DFT results

Compound & Space group & Case & Theory & Remark & Result \\
\hline
the gas-phase dissociative ionization e⁻ + Ti(NHMe)(NMe2)3 → Ti(NMe2)3 + NHMe⁺ (rearranged) + 2 e⁻ & - & - & B2GP-PLYP-D3(BJ)//ωB97X-D3(BJ) & not checked against measurements & thermodynamic threshold (T = 0 K) 9.75 eV \\
a-InGaZnO (In:Ga:Zn = 2:1:3) & - & Zn atom (neighbours O at 1.88, 1.93 and 2.03 Å; H at 1.66 Å; nearest metal Zn at 2.66 Å; 1.66 Å from the defect) at interstitial H (charge -1; as H on metal; nearest metals Zn at 1.7 Å, Zn at 1.8 Å, Zn at 1.9 Å, Ga at 3.5 Å and In at 3.5 Å) & LAK on r2SCAN geometries & such values missed their lab check; a learned potential made the glass; usually not the lowest form at this charge; includes a lasting rearrangement of the glass & zinc-67 quadrupolar coupling C_Q -17.9 MHz; electric-field-gradient (EFG) asymmetry η 0.42 \\
Ag diffusion along the coincidence-site-lattice interface between Cu(111) and Ti(0001) & - & near-coincidence match 4:3, rotated through 30°, Ti layer strained in plane by -0.6% and -0.6% & RPBE & the same calculation in r2SCAN missed its lab check; an idealized interface; may depend on the cell's width & migration activation energy E$_m$ of interstitial(cy) Ag parallel to [-101] 0.78 eV; migration activation energy E$_m$ of interstitial(cy) Ag parallel to [1-21] 0.78 eV \\
a-SiO$_2$ (4.1 OH/nm²) & - & surface O atom (bonded to Si, and to Zn of the adsorbate; 0.4 Å below the adsorbate-free surface's top heavy atom; one of 2 alike) beside the adsorbed product of the step O-H* + O-Zn(OH)* → (O)2Zn* + H2O (earlier: ZnMe2 binds at O-H and loses Me as CH4, then H2O replaces the grafted group's Me with OH, releasing CH4), areal coverage of 0.69 per square nanometer & HSE06 ΔSCF on r2SCAN+rVV10 geometries & its lab check passed, but had no case like this; one small patch, and a learned potential made the glass; the surface is metastable, as it has a lower form; the product may have lower forms & BE(O 1s) relative to E$_{vac}$ of the surface prior to adsorption (single-line experimental calibration) 536.85 eV; XPS chemical shift of O 1s from the substrate component -1.32 eV \\
m-hafnium dioxide & - & (W$_\text{Hf}$–Ca$_\text{Hf}$) defect complex, charge +1, spin 1/2, about C1 symmetry, nucleus: W with 7 O at 1.81 to 2.30 Å, part of the defect, 3.76 Å from the atom with the most spin & HSE & transition-metal guests' couplings missed their lab check; this charge is never the stable one; the PAW potential made test molecules' isotropic parts too large; the isotropic part lacks core polarization; in a test radical the isotropic part was over 25% off the all-electron value & isotropic hyperfine parameter a for ¹⁸³W -0.35 MHz \\
an O dangling bond (backed by two Hf) with F in place of the O near the interface of amorphous HfO2 on monolayer WS2 & - & 1.4 Å into the amorphous HfO2 from interface 2 & HISS & one site in one model; shallow levels aren't counted & stable charge state across the band gap of monolayer WS$_2$ 0.00 e \\
amorphous In-Zn oxide (In:Zn = 1:3) & - & Zn atom (bonded to 4 O; 2.57 Å from the defect) at an O vacancy (charge 0; the missing O was bonded to 4 Zn; nearest metals Zn at 1.2 Å, Zn at 1.5 Å, Zn at 2.6 Å, Zn at 3.0 Å and Zn at 3.0 Å) & HSE06 on r2SCAN geometries & such values missed their lab check; a learned potential made the glass; it may ionize in a larger cell; includes a lasting rearrangement of the glass & zinc-67 quadrupolar coupling C_Q 23.6 MHz \\
perovskite KNbO3 & - & (110) film at -2% biaxial strain, space group Amm2 & GGA-PBEsol & not checked against measurements & strain-induced energy change ΔE from the zero-stress state 38.8 meV per formula unit; mean in-plane stress (positive for tension) -5.6 GPa \\
amorphous InGaZnO$_4$ capped with amorphous HfO$_2$ & - & Hf atom (bonded to 6 O at 1.99 to 2.23 Å; 5.5 Å from the defect's centre; 1.0 Å into the amorphous HfO2 from the interface) at a Ga vacancy with added 2 H (charge -1; 4.0 Å into the amorphous InGaZnO4 from the interface) in a stack & PBEsol ΔSCF on HSE06 geometries & atoms' shifts narrowly missed their lab check; one small model of the interface; includes a wider rearrangement of the stack; the passivant doesn't stay bonded at the defect; the frozen core made Hf's shifts 21% too large in test molecules & Hf 4f core-level shift with respect to the mean binding energy in the interior of a-HfO$_2$ without the defect -0.31 eV; initial-state Hf 4f CLS vs. the mean line of the defect-free a-HfO$_2$ interior -0.39 eV; ΔBE(Hf 4f), final-state component, w.r.t. avg. BE inside defect-free a-HfO$_2$ 0.08 eV \\
Mo(C$_6$H$_6$)(CO)$_2$ + CH$_3$CH$_2$I → Mo(C$_2$H$_5$)(C$_6$H$_6$)I(CO)$_2$ (gas phase, oxidative addition) & - & - & ωB97M-V//ωB97X-D3(BJ) & this method missed its lab check on activation energies; backside and radical paths weren't searched & ΔH‡ (298 K, singlet path, vs. separated reactants) 27.6 kJ mol⁻¹ \\
In-Ga-O in the amorphous phase (In:Ga at. ratio 1:1) & - & In atom (bonded to 5 O at 2.02 to 2.54 Å), defect-free quenched configuration #5 & r²SCAN & such values missed their lab check, which had only other elements; a learned potential made the glass & ¹¹⁵In C_Q -292 MHz; electric-field-gradient (EFG) asymmetry η 0.88 \\
monoclinic zirconium oxide & P2$_1$/c & (Cl$_\text{O}$–C$_\text{O}$) defect complex, charge 0, spin 1/2, on the O site with 4 Zr at a mean 2.21 Å and the O site with 3 Zr at a mean 2.09 Å, about C1 symmetry, nucleus: Zr with 6 O at 2.03 to 2.22 Å and 1 Cl at 2.44 Å, 4.71 Å from the atom with the most spin & DD-PBE0 on HSE06 geometries & this charge is never the stable one & spin density integrated over the atom's Voronoi cell 0.012 electrons \\